GGA-PBEsol run on Ca3Pd2Au (space group P4/mmm) finished: average volume per atom = 21.5 Å³ per atom
GGA-PBEsol run on HgMgSeTe (space group Pmm2, orthorhombic), Vac(Hg)^{×} defect, supercell size: 32 atoms, reference: pure elements (remark: doubtful) finished: ΔEf = 2.12 eV
HSE run on Al4Ca5 (space group C2/m, monoclinic), Si(Al) defect (next to 1 Al), 1 of 16 replaced finished: substitution energy = -0.77 eV
r²SCAN run on BaF5ISn2 (space group Pmma, orthorhombic), Vac(Ba)^{×} defect, 36-atom host supercell (remark: doubtful: the moment doesn't fit the electron count, so bands are partly filled on this k-mesh) finished: net spin magnetic moment per cell = 1.332 μB, largest single-site spin moment (m_max) = 0.256 μB
HSE run on Ni4In2Sn5Bi (space group P-42m) finished: computed E_gap = 0.00 eV
r2SCAN+SOC run on Y2Pt4InAl (space group P-3m1) finished: N(E) within ~0.2 eV of EF = 0.506 states/eV per atom
r²SCAN run on HfZr3Zn8 (space group P3m1), neutral Zn vacancy (site 1 of 4), 36-atom cell finished: N(E) within ~0.4 eV of EF = 0.919 states/eV per atom
PBEsol+DMFT run on Al2Co2Ni3 (space group C2/m, monoclinic) finished: long-time d-shell moment in the paramagnet (maximum over sites) = 0.656 μB, maximum equal-time d-shell moment = 1.531 μB
PBEsol+SOC run on Ga5Mn2Ti (space group I4/mmm, tetragonal), (100) surface, 3.8 Å thick layer finished: specific surface energy = 1.68 J m⁻²
r2SCAN+D3(BJ)-ATM run on I2Mg2Se, Te(Se) defect in a sheet, 1 of 9 replaced finished: electron affinity (EA) = 3.25 eV
GGA-PBEsol run on YB (space group Cmcm), (100) surface, 7.0 Å film finished: N(E) within ~0.2 eV of EF = 0.655 states/eV per atom
r²SCAN run on AlZn3 (space group R-3m, rhombohedral), (11-20) surface, 8.4 Å thick layer finished: work function φ = 4.33 eV